Density: calculated and measured

### stannite Cu2CdSnSe4
| source | value | notes |
|---|---|---|
| r2SCAN meta-GGA | 5.699 g/cm³ | calculated |
| r2SCAN+rVV10 | 5.79 g/cm³ | calculated |
| GGA-PBEsol | 5.817 g/cm³ | calculated |
| GGA-PBE | 5.51 g/cm³ | calculated |
| experiment | 5.77 g/cm³ | stannite, 298 K |

### beta-SiB3
| source | value | notes |
|---|---|---|
| r2SCAN meta-GGA | 2.47 g/cm³ | calculated |
| SCAN | 2.49 g/cm³ | calculated |
| HSE06 hybrid DFT | 2.48 g/cm³ | calculated |
| r2SCAN+rVV10 | 2.47 g/cm³ | calculated |
| experiment | 2.52 g/cm³ | orthorhombic |
| experiment | 2.47 g/cm³ | orthorhombic, 298 K |

### Ti4P3 (I-43d)
| source | value | notes |
|---|---|---|
| GGA-PBE | 4.62 g/cm³ | calculated |
| r2SCAN meta-GGA | 4.64 g/cm³ | calculated |
| experiment | 4.615 g/cm³ | X-ray |

### Hf3Si2 (P4/mbm)
| source | value | notes |
|---|---|---|
| r2SCAN meta-GGA | 10.96 g/cm³ | calculated |
| GGA-PBEsol | 11.19 g/cm³ | calculated |
| r2SCAN+rVV10 | 11.04 g/cm³ | calculated |
| GGA-PBE | 10.84 g/cm³ | calculated |
| optB86b-vdW | 11.01 g/cm³ | calculated |
| experiment | 10.92 g/cm³ | U3Si2 type |